First-principles data

tetragonal ordered Na$_{0.5}$Li$_{0.5}$BaH$_3$ (P4/mmm), Mg dopant on a Na site, on 1 of 4 sublattice sites
functional: MVS
remark: doubtful
net spin moment of the cell: 0.326 μB
largest spin moment on one atom: 0.008 μB

cubic CoIn$_2$O$_4$ (cobalt indium oxide) (Fd$\bar{3}$m), neutral missing Co atom, calculated in a cell of 28 atoms
functional: r²SCAN+rVV10
net spin moment of the cell: 11 μB
largest spin moment on one atom: 2.953 μB

triclinic RbCl$_3$ (rubidium chloride) (P$\bar{1}$), Se dopant on a Cl site (site 2 of 3), on 1 of 18 sublattice sites
functional: r²SCAN+D3(BJ)-ATM
net spin moment of the cell: 1 μB
largest spin moment on one atom: 0.453 μB

NiAs-type MgTe (P6$_3$/mmc), Fe dopant on a Mg site, on 1 of 36 sublattice sites
functional: DFT-HSE06
net spin moment of the cell: 4 μB
largest spin moment on one atom: 3.542 μB

tavorite LiNiSO$_4$F, neutral missing O atom (site 2 of 4), calculated in a cell of 32 atoms
functional: BEEF-vdW
net spin moment of the cell: 0.000 μB
largest spin moment on one atom: 1.648 μB

monoclinic TaTe$_4$ (tantalum telluride) (C2/c), Er dopant on a Ta site, on 1 of 6 sublattice sites
functional: DFT-HSE06
net spin moment of the cell: 3 μB
largest spin moment on one atom: 2.972 μB

rhombohedral BaCo$_3$NiO$_8$ (barium cobalt nickel oxide) (R$\bar{3}$m), Rh dopant on a Ni site, on 1 of 4 sublattice sites
functional: DFT-PBEsol
net spin moment of the cell: 5 μB
largest spin moment on one atom: 0.360 μB

cubic Cs$_2$KIrBr$_6$ (cesium potassium iridium bromide) (Fm$\bar{3}$m), Pd dopant on an Ir site, on 1 of 4 sublattice sites
functional: TASK
net spin moment of the cell: 1.001 μB
largest spin moment on one atom: 0.545 μB

vysotskite (PdS) (P42/m), Na substituting for Pd (site 1 of 3), 12.5% Na
functional: DFT (LDA)
remark: doubtful
net spin moment of the cell: 0.103 μB
largest spin moment on one atom: 0.020 μB

triclinic In$_2$AlPAs$_2$ (P1), neutral As interstitial, calculated in a cell of 24 atoms
functional: v2-sregTM
remark: doubtful
net spin moment of the cell: 0.337 μB
largest spin moment on one atom: 0.055 μB

orthorhombic SiO$_2$ (Ibam), Ga dopant on a Si site (site 1 of 2), on 1 of 18 sublattice sites
functional: DFT-r2SCAN
net spin moment of the cell: 1 μB
largest spin moment on one atom: 0.151 μB

monoclinic Na$_3$Tl$_2$Br$_5$ (sodium thallium bromide) (C2/m), neutral missing Br atom (6-fold site), calculated in a cell of 30 atoms
functional: BEEF-vdW
net spin moment of the cell: 1 μB
largest spin moment on one atom: 0.076 μB

rhombohedral KTlCl$_2$ (potassium thallium chloride) (R$\bar{3}$m), neutral Cl interstitial, calculated in a cell of 28 atoms
functional: DFT (LDA)
net spin moment of the cell: 0.999 μB
largest spin moment on one atom: 0.185 μB

tetragonal CrN (chromium nitride) (I4/mmm), Mn dopant on a Cr site, on 1 of 16 sublattice sites
functional: DFT-HSE06
net spin moment of the cell: 1 μB
largest spin moment on one atom: 3.682 μB

orthorhombic LiMnO$_2$ (lithium manganese oxide) (Fddd), neutral missing O atom, calculated in a cell of 32 atoms
functional: WC
net spin moment of the cell: 0.000 μB
largest spin moment on one atom: 4.057 μB

hexagonal TiCrAs (titanium chromium arsenide) (P$\bar{6}$2m), Al dopant on an As site (next to 6 Cr and 3 Ti), on 1 of 9 sublattice sites
functional: DFT-HSE06
remark: doubtful
net spin moment of the cell: 5.599 μB